## bare (111)-oriented aluminum surface, surface Al atom (bonded to 8 Al, and to F of the adsorbate; 0.1 Å above the adsorbate-free surface's top heavy atom) beside the adsorbed product of the step WF5* → WF4* + F* (earlier: WF6 dissociates at its bond to F), adsorbate coverage of 0.91 per nm²
r2SCAN+rVV10 results
remark: not fully relaxed in its magnetic state; may be in another magnetic state; the product may have lower forms
Al-Al bond length (min): 2.77 angstrom
d_max(Al–Al): 2.92 angstrom
bond length between surface Al and adsorbate F: 1.95 angstrom